triclinic Ge3Se4O2 [P1], +1.2% biaxial strain in the (010) plane / r2SCAN / computed smallest direct gap 1.776 eV
SrTiF5 [C2/c], at 1.5 GPa / PET-OMat-S (machine-learned potential) / lowest optical phonon at the zone centre (negative if imaginary) 29.03 cm⁻¹
tetragonal Ta3HfW2 [P4/mmm] / r2SCAN / volume 17.9 Å³ per atom
orthorhombic Cu2SnTe3 [Imm2], -0.8% biaxial strain in the (001) plane / r2SCAN-L / computed band gap 0.00 eV
cubic W3Ru [Pm-3n] / PBEsol / density of states within about 0.2 eV of the Fermi level 1.036 states/eV per atom
tetragonal Pt2IrSi3 [P4/mmm] / HSE06 / volume 13.9 Å³ per atom
MgZr3N [Pmmm] / r2SCAN / density of states within about 0.2 eV of the Fermi level 0.500 states/eV per atom / Drude plasma energy (mean over directions) 3.325 eV / resistivity times mean free path, ρλ (mean over directions) 19.28 10⁻¹⁶ Ω m²
tetragonal InGa5Sb6 [P-4m2] / LDA (remark: doubtful: it includes the strain energy of another functional's geometry) / formation energy -0.10 eV per atom
In2SbBi [P-4m2] / PBEsol / bulk modulus 39 GPa
rhombohedral AlBN2 [R3m], +0.8% uniaxial strain along [0001] / r2SCAN / mean transverse strain -0.122 %
PbZn3Te4 [P-43m] / optB88-vdW (remark: doubtful: the pseudopotential, basis or grid may have caused an error) / shear modulus (Hill average) 1.67 GPa / Young's modulus (Hill average) 4.94 GPa / elastic constant C44 0.33 GPa
cubic HfPd2In [Fm-3m] / HISS / density of states within about 0.2 eV of the Fermi level 0.426 states/eV per atom / mean Fermi velocity 6.017 10⁵ m/s
trigonal NaLiNb2S4 [P-3m1] / LDA (remark: without LO-TO splitting) / highest zone-center phonon frequency 436 cm⁻¹
MAX-phase Zr2InN, +0.75% uniaxial strain along [0001] / r2SCAN (remark: without LO-TO splitting) / highest zone-center phonon frequency 505 cm⁻¹
rhombohedral Y2VCu3 [R-3m] / PBEsol / elastic constant C13 69.32 GPa / elastic constant C33 153.3 GPa / elastic constant C44 33.49 GPa / largest spin moment on one atom 2.093 μB / Poisson's ratio (Hill average) 0.351 / longitudinal speed of sound in a polycrystal 4.321 km/s
hexagonal Sc4N2SbTe [P-6m2] / vdW-DF2 / volume 18.4 Å³ per atom